First-principles data

Q: What does DFT-r2SCAN give for Zr10Al3Sb3 in P-62m?
A: The shear modulus is 63.7 GPa, the Young's modulus is 161 GPa, the Poisson ratio is 0.26, the density is 6.50 g/cm³, the hydrostatic bulk modulus is 113 GPa and the universal anisotropy index is 0.16.

Q: What does DFT-r2SCAN give for Mn4Zn9 in I-43m?
A: The shear modulus is 43.7 GPa, the Young's modulus is 112 GPa, the Poisson ratio is 0.28, the density is 7.21 g/cm³, the hydrostatic bulk modulus is 86.5 GPa and the universal anisotropy index is 0.02.

Q: What does DFT-r2SCAN give for Ca2PdAu in P21/m?
A: The mean Bader basin volume (Ca) is 14.7 Å³, the mean Bader basin volume (Pd) is 32.8 Å³ and the mean Bader basin volume (Au) is 34.8 Å³.

Q: What does r²SCAN+rVV10 give for MnSbSe2Br in Pnma?
A: The energy above hull is 0.0 meV/atom, the cohesive energy is 3.34 eV/atom, the density is 5.48 g/cm³ and the formation energy with spin-orbit coupling is -0.707 eV/atom.